Simulation summary

[r2SCAN meta-GGA] rhombohedral BaY3(BO3)4 (R32): mean Bader charge (Ba) = 1.66 e, mean Bader charge (Y) = 2.32 e, mean Bader charge (B) = 2.42 e, mean Bader charge (O) = -1.53 e
[r2SCAN meta-GGA] hexagonal LiMgGa4 (P-6m2): mean Bader charge (Li) = 0.88 e, mean Bader charge (Mg) = 1.59 e, mean Bader charge (Ga) = -0.62 e